SrZn2P2 (P-3m1), (11-20) surface, 8.1 Å film | optB86b-vdW (remark: doubtful: it includes the strain energy of another functional's geometry) | surface energy γ 0.85 J m⁻²
Al3Ga2In3As8 (Cm), Sn dopant on a Ga site (Sn_Ga) (site 1 of 2), 1 of 6 replaced | r2SCAN meta-GGA | a-axis lattice constant 7.196 Å | cell parameter along the b axis 4.154 Å | length of lattice vector c 27.14 Å | average distance from the dopant site to its 4 nearest neighbors 2.676 Å | change in average atomic volume 1.573 %
Sc7CBr12 (R3), S dopant on a Br site (S_Br) (site 3 of 4), 1 of 24 replaced | HSE06 hybrid DFT (remark: doubtful: the cells may be in different spin or electronic states, so their differences needn't come from the stated change) | substitution energy -0.01 eV
ScSeS(100) (P21), 14.7 Å thick | r2SCAN meta-GGA (remark: doubtful: the cells may differ in a second way, such as a distortion that only some of them made, so their differences needn't come from the stated change) | VBM depth below vacuum 4.72 eV
FeBa3Sb2O6(10-10) (P-3m1), 10.0 Å thick | DFT (PBEsol) (remark: not the ground state) | surface energy γ 0.55 J m⁻²
magnesium aluminum oxide (I41/amd), H dopant on an O site (H_O), 1 of 16 replaced | r2SCAN meta-GGA (remark: doubtful: the result may have an error that comes from the set-up or the analysis) | average distance from the dopant site to its 4 nearest neighbors 1.951 Å
BiPd2Ca2(100) (P4/mbm), 11.6 Å thick | HSE06 hybrid DFT | workfunction 2.84 eV
Au5PdCa6 (C2/m) | optB88-vdW | average DOS within approximately ±0.4 eV of the Fermi level 0.573 states/eV per atom
MnCr2, slab model of the (0001) surface, approx. thickness: 12 Å, orientation: {111} (parent cubic basis), substitution: W for outermost Cr | PBEsol+DMFT | max. long-lived d moment (PM state) 0.712 μB | largest instantaneous d-shell magnetic moment 2.101 μB | ratio of the quasiparticle effective mass to the band mass 1.422
Zn7S5SeTe (R3m), neutral interstitial S (S_i), vs. pure elements, 42 atoms/cell | r2SCAN+D3(BJ)-ATM (remark: doubtful: it includes the strain energy of another functional's geometry) | defect formation enthalpy ΔHf 1.05 eV
B5P2AsSb2(100) (C2), 15.3 Å thick | r2SCAN meta-GGA | electron affinity (EA) 4.44 eV
AlNi2Mg(110) (Fm-3m), 10.3 Å thick | HSE06 hybrid DFT (remark: doubtful: it includes the strain energy of another functional's geometry) | surface energy γ 1.41 J m⁻²
AuK2P (Cmcm), Hg dopant on an Au site (Hg_Au), 1 of 8 replaced | DFT-LDA (remark: doubtful: it includes the strain energy of another functional's geometry) | substitution energy 0.99 eV
VZr2C(10-10) (P63/mmc), 11.1 Å thick | PBEsol+DMFT | max. long-lived d moment (PM state) 2.642 μB | largest instantaneous d-shell magnetic moment 3.047 μB
MgSc2Pd3 (P-3m1) | MACE-MPA-0 (machine-learned potential) | volume 17.5 Å^3/atom
Sc6As2P3S (P-1), Zr substituting for Sc (next to 1 As, 3 P and 2 S), 1 in 18 | r2SCAN meta-GGA | substitution energy 0.70 eV
Rh2Ir7 (P-31m) | DFT (PBEsol) (remark: without LO-TO splitting) | ω_max(Γ) 216 1/cm
GaAgMg2Se2S2 (Fmm2) | HSE06 hybrid DFT | 50th-percentile optical transition energy 7.279 eV | alloy formation enthalpy from the I-42m parent compounds Mg2AgGaS4 and Mg2AgGaSe4 6.206 meV/atom
ZnHgCdSe3(010) (Cm), 10.5 Å thick | r2SCAN+SOC (remark: doubtful: it includes the strain energy of another functional's geometry) | surface energy γ 0.30 J m⁻²
Pb5HgTe6 (C2/m), (010) surface, 6.8 Å film | HSE06 hybrid DFT | computed lowest direct bandgap 0.330 eV
Ga8TeSe5S2 (Pm) | TM | computed largest energy gap near the Fermi level 1.194 eV | computed energy gap between occupied and unoccupied states 1.194 eV
CuSr2Ba (R3m), Ca dopant on a Sr site (Ca_Sr) (site 2 of 2), 1 of 14 replaced | DFT-LDA | average DOS within approximately ±0.4 eV of the Fermi level 1.067 states/eV per atom
Cs2GeF2Br2Cl2 (Fmmm) | HSE06 hybrid DFT | crystallographic density Dx 3.548 g/cm3 | mean nearest-neighbour distance 2.476 Å | a-axis lattice constant 10.15 Å | cell parameter along the b axis 10.45 Å | length of lattice vector c 10.71 Å | average distance between each Cl atom and its closest neighbour 2.308 Å
wolframite-type scandium orthoniobate (P2/c) | HSE06 hybrid DFT | volume 11.6 Å^3/atom
YScInN3 (Imm2) | r2SCAN meta-GGA | computed largest energy gap near the Fermi level 1.617 eV | computed energy gap between occupied and unoccupied states 1.617 eV
PtTaS2Se2 (P3m1), Nb dopant on a Ta site (Nb_Ta), 1 of 4 replaced | r2SCAN meta-GGA (remark: doubtful: it includes the strain energy of another functional's geometry) | substitution energy -0.13 eV
CuInSTe (Cc), Sb substituting for Te, 1 in 8 | HSE06 hybrid DFT | computed largest energy gap near the Fermi level 0.752 eV | computed energy gap between occupied and unoccupied states 0.000 eV
gamma-MoC (P-6m2), Ta substituting for Mo, 1 in 18 | r2SCAN meta-GGA | substitution energy -0.27 eV
sodium hydrogen fluoride (Pnnm), Cd dopant on a Na site (Cd_Na), 1 of 8 replaced | r2SCAN meta-GGA | computed largest energy gap near the Fermi level 4.962 eV | computed energy gap between occupied and unoccupied states 0.469 eV
Mn3FeCo10 (Pm) | DFT (PBEsol) | total magnetic moment per atom 1.08 Bohr magnetons per atom
Au2RbPSe4(010) (I222), 12.0 Å thick | r2SCAN+D3(BJ)-ATM | computed electronic band gap 1.78 eV
Rh2Ni (Pmmn), (001) surface, 15.5 Å film | HSE06 hybrid DFT | average DOS within approximately ±0.2 eV of the Fermi level 0.463 states/eV per atom | spin polarization near the Fermi level -23.56 % | maximum local spin moment 1.316 μB